{"formula": "WMoCuAl₅", "sg": "P4/mmm", "case": "neutral Al antisite on the Cu site, supercell size: 32 atoms", "xc": "DFT-LDA", "remark": "doubtful", "density of states within about 0.4 eV of the Fermi energy [states/eV per atom]": 0.250}
{"formula": "WMoS₃Te", "sg": "Pmn2₁", "xc": "HSE06@PBE", "calculated minimum direct energy gap [eV]": 1.678}
{"formula": "Sr₂PbHfO₆", "sg": "Fm3̄m", "xc": "DFT (PBEsol)", "crystal density [g/cm³]": 7.594, "mean nearest-neighbor separation [Å]": 2.224, "a [Å]": 8.314, "average distance between Sr and its 12 nearest neighbours [Å]": 2.940}
{"formula": "HfNbN2", "sg": "P-3m1", "case": "(11-20) surface, 4.5 Å film", "xc": "PET-OMat-S (machine-learned potential)", "surface energy σ [J/m^2]": 2.06}